Simulation summary

Formula & Functional & ΔE vs. initial structure [eV] \\
\hline
HfO2: the (−111) surface of monoclinic HfO2 with 2 Cl, 2 F and 2 H added, structure 52a671 & PBEsol & 0.24 \\
Si: silicon with 2 C and 1 Ni added, and 1 Si removed, structure b342d0 & PBEsol & -2.28 \\
GaN: GaN with 1 C and 1 Mg added, and 2 Ga and 1 N removed, in charge state −2, structure fcbf76 & PBEsol & -0.40 \\
C: diamond with 1 Si added and 2 C removed, structure ed5408 & DFT (r2SCAN) & -5.23 \\
TiN: the TiN(001) surface with 1 O and 2 H added, and 1 Ti removed, structure 6e8d9a & PBEsol & -1.43 \\
In2O3: In2O3 with 1 Al, 1 N and 2 H added, and 1 In removed, in charge state −1, structure c79dce & PBEsol & -4.49 \\
Al2O3: the α-Al2O3(0001) surface with 1 O and 3 H added, structure 0e752b & DFT (r2SCAN) & -2.89 \\
SiO2: α-quartz with 2 O added, structure a4a581 & PBEsol & -1.04 \\
MoSe2: monolayer MoSe2 with 1 F, 2 Mo, 1 O and 2 H added, structure d4f333 & PBEsol & -4.90 \\
InP(110) surface structure no. 690907 (atoms added: 2 O and 4 H, atoms removed: 1 P) & DFT (r2SCAN) & -2.76 \\
GaAs: GaAs with 3 As removed, in charge state −1, structure 390423 & PBEsol & -0.68 \\
Ru: the Ru(0001) surface with 1 O and 2 H added, structure a38666 & DFT (r2SCAN) & -0.28 \\
MgO: MgO with 1 C and 2 O added, and 2 Mg removed, in charge state −2, structure dc8a06 & PBEsol & -1.96 \\
Cu: the Cu(111) surface with 1 F and 2 S added, structure d7359c & PBEsol & -0.90 \\
SiC: 4H-SiC with 3 O added and 1 C removed, in charge state +2, structure a27098 & PBEsol & -1.23 \\